First-principles data

Formula; System; Method; Remark; Bond cleavage energy at 0 K [eV]
gas-phase dissociation CoCp(vtms) → Co(vtms) + Cp; vtms: vinyltrimethylsilane; r2SCAN-D4//ωB97X-D3(BJ); "not checked against measurements; a ground state's spin is unsure"; 4.00